Calculated properties

BiCsS2 (R-3m, #166) | DFT-PBEsol | minimum optical phonon frequency ω_min at the Γ point (imaginary modes negative) 43.53 cm-1 | ε∞ (isotropic average) 7.963 | lattice thermal conductivity (κxx + κyy + κzz)/3 at 300 K 1.734 W m-1 K-1 | lattice thermal conductivity perpendicular to the c axis at 300 K 1.869 W m-1 K-1 | lattice contribution to the c-axis thermal conductivity at 300 K 1.463 W m-1 K-1 | direction-averaged lattice contribution to the thermal conductivity at 300 K with every element isotopically pure 1.734 W m-1 K-1
HfMoNb2 (P4/mmm, #123), +3% shear strain between [001] and [100] | PET-OMAD-S (machine-learned potential) | minimum optical phonon frequency ω_min at the Γ point (imaginary modes negative) 100.8 cm-1
C2SiTi2V (P6_3mc, #186) | PET-OMAD-S (machine-learned potential) | minimum optical phonon frequency ω_min at the Γ point (imaginary modes negative) 101.2 cm-1
HgZn3S2Se2 (P3m1) | Stillinger-Weber (force field) | minimum optical phonon frequency ω_min at the Γ point (imaginary modes negative) 44.27 cm-1
N3Ta2V (Amm2, #38) | DFT-PBEsol | minimum optical phonon frequency ω_min at the Γ point (imaginary modes negative) 147.9 cm-1
LaO2Y (R-3m, #166) | DFT (r2SCAN) | minimum optical phonon frequency ω_min at the Γ point (imaginary modes negative) 97.10 cm-1
F6KNaSn (P312, #149), on the lattice of KNaTiF6 | DFT-PBEsol | minimum optical phonon frequency ω_min at the Γ point (imaginary modes negative) 52.92 cm-1 | ε∞ (isotropic average) 1.926 | isotropically averaged refractive index n(λ → ∞) 1.388 | Δn (ne − no) -0.015
CaIn4Sb2 (R-3m, #166) | hybrid DFT (HSE06) | minimum optical phonon frequency ω_min at the Γ point (imaginary modes negative) 24.50 cm-1
PdSb2 (Pnnm, #58) | WC | minimum optical phonon frequency ω_min at the Γ point (imaginary modes negative) 70.52 cm-1
HfReS2Te2 (P3m1, #156) | r2SCAN+rVV10 | minimum optical phonon frequency ω_min at the Γ point (imaginary modes negative) 21.19 cm-1
AsGa2In2Sb3 (Pmm2, #25), +2% biaxial strain in the (100) plane, other dimensions held | DFT-PBEsol | minimum optical phonon frequency ω_min at the Γ point (imaginary modes negative) 39.49 cm-1
scheelite-type CaMoO4 (I4_1/a, #88), +2% biaxial strain in the (001) plane | DFT-PBEsol | minimum optical phonon frequency ω_min at the Γ point (imaginary modes negative) 114.0 cm-1 | ε∞ (isotropic average) 4.010 | isotropically averaged refractive index n(λ → ∞) 2.003 | Δn (ne − no) 0.006 [observed: unstrained CaMoO4 (powellite, I41/a): size of the birefringence 0.011 (at 589 nm); unstrained CaMoO4 (powellite, tetragonal, I41/a): refractive index 1.974 (at 589 nm)]
AuF6K2Na (Fm-3m, #225) | DFT-PBEsol (remark: doubtful: a missing or small moment may come from starting with too little spin, or none) | minimum optical phonon frequency ω_min at the Γ point (imaginary modes negative) -179.0 cm-1
AlHfIrRu (F-43m, #216), on the lattice of TiRuIrAl | DFT-PBEsol | minimum optical phonon frequency ω_min at the Γ point (imaginary modes negative) 205.4 cm-1
GeZr4S3Se7 (P3m1), on the lattice of HfZr4S3Se7 | r2SCAN+D3(BJ) | minimum optical phonon frequency ω_min at the Γ point (imaginary modes negative) 13.62 cm-1
BiAsSe (C2/m), at 1.5 GPa | BEEF-vdW | minimum optical phonon frequency ω_min at the Γ point (imaginary modes negative) -35.59 cm-1
Cd2S2Se3Zn3 (R3m, #160) | PET-OMAD-S (machine-learned potential) | minimum optical phonon frequency ω_min at the Γ point (imaginary modes negative) 30.42 cm-1
CaMnF6 (R-3), -4.5% uniaxial strain along [0001] | DFT (r2SCAN) (remark: doubtful: two programs disagree under PBEsol) | minimum optical phonon frequency ω_min at the Γ point (imaginary modes negative) 100.1 cm-1
GdScO3 (Pnma) | rigid-ion Morse (force field) | minimum optical phonon frequency ω_min at the Γ point (imaginary modes negative) 68.21 cm-1
Ga3Ir2Pd (P4/mmm, #123) | DFT-PBEsol | minimum optical phonon frequency ω_min at the Γ point (imaginary modes negative) 53.61 cm-1
As3Cu4Mg4P (I4mm, #107) | DFT-PBEsol | minimum optical phonon frequency ω_min at the Γ point (imaginary modes negative) 79.29 cm-1
GeSiSn3 (R3m, #160), +5.4% shear strain between [1-100] and [0001] | DFT-PBEsol | minimum optical phonon frequency ω_min at the Γ point (imaginary modes negative) 27.40 cm-1
BaCd2K2O4 (C2/m, #12) | DFT (r2SCAN) | minimum optical phonon frequency ω_min at the Γ point (imaginary modes negative) 70.72 cm-1
AgAuSr (P-6m2, #187) | DFT-PBEsol | minimum optical phonon frequency ω_min at the Γ point (imaginary modes negative) 59.71 cm-1
CdPb3Te4 (Pmmm, #47), -2% biaxial strain in the (001) plane | GFN1-xTB (tight binding) | minimum optical phonon frequency ω_min at the Γ point (imaginary modes negative) 15.78 cm-1
AgF6GaSn (P312, #149) | DFT (r2SCAN) | minimum optical phonon frequency ω_min at the Γ point (imaginary modes negative) -55.54 cm-1 | ε∞ (isotropic average) 2.912 | isotropically averaged refractive index n(λ → ∞) 1.706 | Δn (ne − no) -0.015
CdMg2S2Se4Zn3 (P1, #1), -4.5% biaxial strain in the (100) plane | hybrid DFT (HSE06) | minimum optical phonon frequency ω_min at the Γ point (imaginary modes negative) 48.86 cm-1
In2GaP2Sb (I-4m2) | DFT (r2SCAN) | minimum optical phonon frequency ω_min at the Γ point (imaginary modes negative) 42.78 cm-1 | lattice thermal conductivity (κxx + κyy + κzz)/3 at 300 K 12.14 W m-1 K-1 | lattice thermal conductivity perpendicular to the c axis at 300 K 14.12 W m-1 K-1 | direction-averaged lattice contribution to the thermal conductivity at 300 K with every element isotopically pure 12.25 W m-1 K-1
C2Cr2Sr (I4/mmm, #139) | hybrid DFT (HSE06) | minimum optical phonon frequency ω_min at the Γ point (imaginary modes negative) 73.10 cm-1
β-B2Mo, at 10 GPa | DFT-PBEsol | minimum optical phonon frequency ω_min at the Γ point (imaginary modes negative) 202.3 cm-1
Cs2F6NaRh (Fm-3m, #225), +1.5% biaxial strain in the (001) plane | DFT (r2SCAN) | minimum optical phonon frequency ω_min at the Γ point (imaginary modes negative) 74.48 cm-1 | ε∞ (isotropic average) 2.462 | isotropically averaged refractive index n(λ → ∞) 1.569 | Δn (ne − no) -0.002
pyrite-type SnO2 (Pa-3), +1.5% shear strain between [110] and [001] | HISS | minimum optical phonon frequency ω_min at the Γ point (imaginary modes negative) 123.7 cm-1